Calculated properties

| Formula | Space group | System | Functional | Strain energy [meV/atom] | Axial stress under uniaxial loading (tensile positive) [GPa] |
|---|---|---|---|---|---|
| SrCaZrPbO₆ | R3 | [11̄00] axis strained by +1.6%, remaining dimensions unchanged | DFT (r2SCAN) | 2.787 | 3.905 |